Computed values

Task: estimate the DFT-HSE06 result for a Si vacancy near the interface of pseudomorphic Si0.75Ge0.25 on Si(001) (0.7 Å into the Si0.75Ge0.25 from interface 1, at a site bonded to 1 Ge + 3 Si) (remark: one site in one model; this method missed its lab check).
Answer: vertical level above valence band of Si0.75Ge0.25 (charge 0 to -1) 0.66 eV, relaxation energy after the vertical transition (charge 0 to -1) 0.18 eV, vertical level above valence band of Si0.75Ge0.25 (charge -1 to 0) 0.31 eV, relaxation energy after the vertical transition (charge -1 to 0) 0.17 eV and mass-weighted displacement ΔQ between the charge states (0/-1) 2.8 amu^½ Å

Q: What does B3LYP-D4/C-PCM give for the aqueous cleavage of the Si-Cl bond of SiH2(SiH3)-Cl (a cluster model of silicon after a halogen's etch) by acid hydrolysis with H3O⁺ (3 further explicit waters, etchant at 1 mol/L, associative path) (remark: this method missed its lab check; probably too high, as the hydronium must stay beside the bond)?
A: The Gibbs energy rise at 25 °C (between the two points that set ωB97M-V's barrier) is 73.4 kJ/mol.